Formula  Space group  Case  Method  Computed band gap [eV]  measured
Ba₂ScMoO₆  Fm-3m, #225  -  PBE  0.00  -
Cu3SbS3  R3c  -  HSE06  1.90  Cu3SbS3 (phase not stated): band gap = 1.83 eV (approximate value)
BiAuS₂  P2₁/m, #11  -  HSE06  1.65  -
Ga₂HfSe₄  R3m, #160  -  HSE06  0.86  -
NaCaYH₆  P-6, #174  -  r²SCANh  4.25  -
VSbO₅  C2/c, #15  -  HSE06  3.49  -
ScMg₃  Pm-3m, #221  -  LDA  0.00  -
LiSrAs  P6₃/mmc, #194  no spin  r2SCAN  1.65  -
Li₆YAlO₆  R3, #146  -  HSE06  6.29  -
Hg₄O₂BrF  P1, #1  -  HSE06  1.69  -
Ba2SrTl  I4/m  -  r²SCAN+rVV10  0.00  -
Na₂Ba₂OTe₂  I4/mmm, #139  start: r²SCAN  GW (G0W0 from r²SCAN)  3.16  -